Computed values

We ran r²SCAN+D3(BJ) on SiGeS4 [Pccm] (1 + 1 superlattice) and found that its ΔHf is -0.63 eV atom⁻¹. When TiZrSi2N4O2 [P1] (2 + 2 superlattice) is calculated with WC, the ΔHf is -1.90 eV atom⁻¹. We ran GGA-PBEsol on NbPbSi2C2Sn2 [Pm] (2 + 2 superlattice) and found that its ΔHf is 0.23 eV atom⁻¹. When NbTaS2F4 [P4/mmm] (1 + 1 superlattice) is calculated with GGA-PBE (remark: doubtful: it includes the strain energy of another functional's geometry), the ΔHf is -2.04 eV atom⁻¹. We ran GGA-PBE on Ni6MoSn [Pmm2] (1 + 1 superlattice) (remark: doubtful: it includes the strain energy of another functional's geometry) and found that its ΔHf is -0.09 eV atom⁻¹. When PdNiSi2 [Pmn21] is calculated with SCAN (remark: doubtful: it includes the strain energy of another functional's geometry), the ΔHf is -0.49 eV atom⁻¹. When a sheet of InTe is calculated with optB86b-vdW (remark: doubtful: it includes the strain energy of another functional's geometry), the ΔHf is -0.21 eV atom⁻¹. We ran PBE+D3(BJ) on VWS2Te2 [P3m1] and found that its ΔHf is -0.56 eV atom⁻¹. We ran GGA-PBEsol on CuPt-ordered Ga2PAs and found that its ΔHf is -0.35 eV atom⁻¹. When Ga3Al3As2Sb4 [Pm] (1 + 1 superlattice) is calculated with GGA-PBE, the ΔHf is -0.21 eV atom⁻¹. When Rh2YLaAs2 [Imm2] (1 + 1 superlattice) is calculated with DFT-LDA (remark: doubtful: it includes the strain energy of another functional's geometry), the ΔHf is -1.10 eV atom⁻¹. We ran r2SCAN meta-GGA on a sheet of SnSe2 (remark: doubtful: it includes the strain energy of another functional's geometry) and found that its ΔHf is -0.41 eV atom⁻¹.